DFT results

Task: estimate the PBEsol on HSE06+D3(BJ) geometries result for an O dangling bond (backed by three Hf) (charge -1; 1.6 Å into the amorphous HfO2 from the interface; nearest its centre are O at 0.0 Å, Hf at 2.1 Å and Hf at 2.2 Å) in a stack of amorphous HfO2 on monolayer WS2 (remark: atoms' shifts narrowly missed their lab check; one small model of the interface).
Answer: defect-induced S 2p BE shift in the initial-state approximation (one atom, 3.8 Å from the defect center) -0.16 eV and defect-induced O 1s BE shift in the initial-state approximation (one atom, 3.9 Å from the defect center) -0.22 eV